{"compound": "scandium digermanide (010) [Cmcm]/indium phosphate (011) [Cmcm] interface", "method": "r²SCAN+rVV10", "shortest interatomic distance across the interface [angstrom]": 2.11, "interface dipole potential [eV]": -3.12}
{"compound": "Fm-3m Cu(110) on Pnma SrY2O4(101), fit 3", "method": "r²SCAN+rVV10", "shortest interatomic distance across the interface [angstrom]": 1.93, "interface dipole potential [eV]": 1.75}
{"compound": "Pnma NiGe(101) on I4/mmm Ca4P2O(101)", "method": "r²SCAN+rVV10", "shortest interatomic distance across the interface [angstrom]": 2.37, "interface dipole potential [eV]": 2.56}
{"compound": "holmium (10-10) [P63/mmc]/sodium chloride (100) [Fm-3m] interface", "method": "r²SCAN+rVV10", "shortest interatomic distance across the interface [angstrom]": 2.89, "interface dipole potential [eV]": 1.67}
{"compound": "indium monotelluride (100) [Fm-3m]/AlInP2 (100) [P-4m2] [zincblende (110)] interface", "method": "r²SCAN+rVV10", "shortest interatomic distance across the interface [angstrom]": 2.51, "interface dipole potential [eV]": -0.419}
{"compound": "Im-3m W(110) on P21/c La2Si2O7(011)", "method": "r²SCAN+rVV10", "shortest interatomic distance across the interface [angstrom]": 2.05, "interface dipole potential [eV]": 3.91}
{"compound": "LaPt2 (110) [Fd-3m]/zinc selenide (110) [F-43m] interface", "method": "r²SCAN+rVV10", "shortest interatomic distance across the interface [angstrom]": 2.47, "interface dipole potential [eV]": -1.84}
{"compound": "molybdenum dioxide (010) [P21/c]/barium carbonate (001) [Pnma] interface", "method": "r²SCAN+rVV10", "shortest interatomic distance across the interface [angstrom]": 2.82, "interface dipole potential [eV]": 0.830}